the protonolysis reaction MoO2F2(g) + HCl(g) → MoO2ClF(g) + HF(g) was studied in ωB97X-D3(BJ), where its singlet TS entropy relative to isolated reactants (T = 298 K, p = 1 bar) equals -141.6 J/(mol K) and its ΔE_ZPE (singlet TS minus separated reactants) equals 0.7 kJ mol⁻¹. Within ωB97X-D3(BJ), SiH2I2 + BH3 → SiH3I + BH2I (gas-phase ligand exchange) is found to have a singlet TS entropy relative to isolated reactants (T = 298 K, p = 1 bar) of -149.6 J/(mol K) and a ΔE_ZPE (singlet TS minus separated reactants) of 13.6 kJ mol⁻¹. the gas-phase reaction RuO4 + SiH3NHSiH3 → RuO3(N(SiH3)2)(OH) (second reactant: a molecular model of an imide bridge; surface modeled: silicon nitride) was studied in ωB97X-D3(BJ) (remark: spin-contaminated), where its singlet TS entropy relative to isolated reactants (T = 298 K, p = 1 bar) equals -175.2 J/(mol K) and its ΔE_ZPE (singlet TS minus separated reactants) equals -8.4 kJ mol⁻¹. Within ωB97X-D3(BJ), the gas-phase abstraction Al(CH3CH(CH3)O)(CH3)2 + CH3 → Al(CH3C(CH3)O)(CH3)2 + CH4 is found to have an entropy of activation at 298 K and 1 bar (doublet pathway, from separated reactants) of -140.6 J/(mol K) and a zero-point energy correction to the activation enthalpy from separated reactants (doublet pathway) of -3.4 kJ mol⁻¹. Within ωB97X-D3(BJ), the gas-phase oxidative-addition pathway from CuCl + N2H4 to Cu(NH2)2Cl (remark: spin-contaminated) is found to have a singlet TS entropy relative to isolated reactants (T = 298 K, p = 1 bar) of -148.9 J/(mol K) and a ΔE_ZPE (singlet TS minus separated reactants) of -5.7 kJ mol⁻¹. Within ωB97X-D3(BJ), Ir(CH2CHCH2)(CO)3 + SiH2Cl2 → IrCl(CO)3 + SiH2ClCH2CHCH2 (gas-phase ligand exchange) is found to have a singlet TS entropy relative to isolated reactants (T = 298 K, p = 1 bar) of -182.8 J/(mol K) and a ΔE_ZPE (singlet TS minus separated reactants) of 4.0 kJ mol⁻¹. the homogeneous gas-phase conversion of Ir(acac)(CO)2 and SiH2Cl2 into IrH(CO)2 and SiHCl2OC(CH3)(CHC(CH3)(O)) by exchange of ligands (acac: acetylacetonate) was studied in ωB97X-D3(BJ), where its singlet TS entropy relative to isolated reactants (T = 298 K, p = 1 bar) equals -172.8 J/(mol K) and its ΔE_ZPE (singlet TS minus separated reactants) equals 1.7 kJ mol⁻¹. the gas-phase oxidative-addition pathway from Pt(CH2CHCH2)2 + H2 to PtH2(CH2CHCH2)2 was studied in ωB97X-D3(BJ), where its singlet TS entropy relative to isolated reactants (T = 298 K, p = 1 bar) equals -117.7 J/(mol K) and its ΔE_ZPE (singlet TS minus separated reactants) equals 9.6 kJ mol⁻¹.